{"compound": "4H-CSi", "system": "-2.4% biaxial strain in the (0001) plane, other dimensions held", "method": "PET-OMat-S+D3(BJ) (machine-learned potential)", "ΔE vs. the undeformed cell [meV/atom]": 23.87, "average of the two in-plane principal stresses (tension taken as positive) [GPa]": -16.24}
{"compound": "As2Nb3P4Ta3", "space_group": "Cm", "system": "-2% biaxial strain in the (001) plane", "method": "PET-OMAD-S (machine-learned potential)", "ΔE vs. the undeformed cell [meV/atom]": 10.86, "average of the two in-plane principal stresses (tension taken as positive) [GPa]": -5.615}